First-principles data

Within RPBE, Ni5Zn4Si2 in Immm (slab: large) (remark: +0.42 eV and +0.78 eV on other faces) is found to have a RPBE adsorption energy difference (COOH minus HCOO) of 0.49 eV.